First-principles data

Q: What does r²SCAN+rVV10 give for the reaction PH3(g) → PH2* + H* (dissociative adsorption; PH2 goes to the Ga atom and H to the As atom) at two bonded surface atoms (bare Ga and bare As) on adsorbate-free GaAs(110) at an in-plane lattice strain of −1.5% (1.31 nm² cell) (remark: this method missed its lab check on barriers)?
A: The activation energy from the adsorbed state is 1.43 eV, the transition-state energy relative to the separated reactants is 0.61 eV and the reverse barrier is 1.13 eV.